Calculated properties

MnPb2TlCl8 [P2/m]; r2SCAN+U+rVV10; formation energy -1.25 eV/atom
Sn4Sr [Imma]; r2SCAN; formation energy -0.27 eV/atom
YScAg2Sn2 [P3m1]; r2SCAN; formation energy -0.58 eV/atom
La5LiSi4ON10 [P1]; r2SCAN; formation energy -1.71 eV/atom